Calculations on MgCdZn2O4 in Cmmm (+2.25% shear strain between [010] and [001]) with DFT-PBEsol yield an average nearest-neighbour interatomic distance of 2.125 Å, a shortest bond length from Mg to its first coordination sphere of 2.092 Å and a longest Mg bond length in the first coordination shell of 2.093 Å.

Calculations on La2SH4 in R-3m (on the lattice of Ac2SH4) with DFT-r2SCAN yield an average nearest-neighbour interatomic distance of 2.554 Å and an average of the 7 shortest interatomic distances from the La site of 2.549 Å.

Calculations on BaSb2O6 in P4/mmm (+2% biaxial strain in the (001) plane, other dimensions held) with DFT-r2SCAN yield an average nearest-neighbour interatomic distance of 2.080 Å, a shortest bond length from Sb to its first coordination sphere of 1.902 Å and a longest Sb bond length in the first coordination shell of 2.136 Å.

Calculations on VGaO3 in R-3 (on the lattice of VAlO3) with DFT-r2SCAN yield an average nearest-neighbour interatomic distance of 1.889 Å and an average of the 6 shortest interatomic distances from the Ga site of 1.959 Å.

With DFT-r2SCAN, we obtain for Cu3Ti-type Cu3Sn (-3.6% biaxial strain in the (010) plane, other dimensions held) an average nearest-neighbour interatomic distance of 2.556 Å, a shortest bond length from Sn to its first coordination sphere of 2.622 Å and a longest Sn bond length in the first coordination shell of 2.743 Å.

Calculations on AgTaSe3 in Cmcm (on the lattice of AgTaS3) with DFT-r2SCAN yield an average nearest-neighbour interatomic distance of 2.523 Å and an average distance from the Se site to its first coordination shell of 2.838 Å.

With DFT-r2SCAN, we obtain for CdHgZn2S4 in Cm (+1.5% uniaxial strain along [010], other dimensions held) an average nearest-neighbour interatomic distance of 2.402 Å, a shortest bond length from S to its first coordination sphere of 2.328 Å and a longest S bond length in the first coordination shell of 2.562 Å.

Calculations on KLiO in Cmce (+2.25% shear strain between [100] and [010]) with DFT-r2SCAN yield an average nearest-neighbour interatomic distance of 2.171 Å, a shortest bond length from K to its first coordination sphere of 2.794 Å and a longest K bond length in the first coordination shell of 3.488 Å.

Calculations on Ti2ZnGe3 in Amm2 (+2% biaxial strain in the (100) plane, other dimensions held) with DFT-r2SCAN yield an average nearest-neighbour interatomic distance of 2.641 Å, a shortest bond length from Ti to its first coordination sphere of 2.647 Å and a longest Ti bond length in the first coordination shell of 3.287 Å.

With DFT-r2SCAN, we obtain for WMnNiAl in F-43m (+1.5% shear strain between [001] and [110]) an average nearest-neighbour interatomic distance of 2.514 Å, a shortest bond length from Ni to its first coordination sphere of 2.513 Å and a longest Ni bond length in the first coordination shell of 2.564 Å.

Calculations on Ni2SiO4 in Fd-3m (+3% biaxial strain in the (111) plane, other dimensions held) with DFT-HSE06 yield an average nearest-neighbour interatomic distance of 1.797 Å, a shortest bond length from Si to its first coordination sphere of 1.674 Å and a longest Si bond length in the first coordination shell of 1.677 Å.

Calculations on Ra2LaMoO6 in Fm-3m (-1.5% biaxial strain in the (001) plane, other dimensions held) with DFT-r2SCAN yield an average nearest-neighbour interatomic distance of 2.207 Å, a shortest bond length from O to its first coordination sphere of 1.947 Å and a longest O bond length in the first coordination shell of 1.968 Å.